| formula | space group | system | method | remark | net moment [μB per atom] |
|---|---|---|---|---|---|
| hexagonal Mn3CdGe2 | No. 191 | - | PBEsol+SOC | - | 1.28 |
| beta-RbCrCl3 (100) | No. 12 | 12.0 Å film | HISS | not the ground state | 0.80 |
| A-type gadolinia (11-20) | - | 3.7 Å film | EV93 | - | 2.80 |
| HoAgTe2 | P-421m | - | r²SCAN | - | 0.97 |
| orthorhombic Ni5Si (010) | No. 59 | 10.9 Å film | PBEsol | - | 0.18 |
| trigonal KMnSbI6 (11-20) | No. 149 | 7.6 Å film | PBEsol | - | 0.56 |
| rhombohedral LaCrAs2 (11-20) | No. 166 | 8.0 Å film | r²SCAN+rVV10 | - | 0.76 |
| Rb2RuI6 | Fm-3m | (111) surface, 19.1 Å film | HISS | - | 0.22 |